| Compound | Symmetry | Functional | Result |
|---|---|---|---|
| GaPuF6 | R-3m | DFT-r2SCAN | atomic volume 18.2 Å³ per atom |
| Pd2RhSn | I-4m2 | DFT-r2SCAN | volume-normalised absorption cross-section of a small spherical particle in water over 400–700 nm 19 μm²/μm³; volume-normalised absorption cross-section of a small spherical particle in water over 700–1350 nm 5.7 μm²/μm³ |
| HfZrNi | Fmmm | DFT-r2SCAN | unscreened Drude plasma energy 2.68 eV; minimum Drude plasma frequency over polarization directions 2.61 eV; energy of the lowest-lying plasmon 16.60 eV; localised surface plasmon Q factor (−ε1/ε2) for 633 nm light 0.37; solar-weighted absorptance of an optically thick sample 34 %; VLT (10 nm film) 22 % |
| Rb2HfI2Cl4 | I4/mmm | DFT-HSE06 | computed bandgap energy 4.07 eV |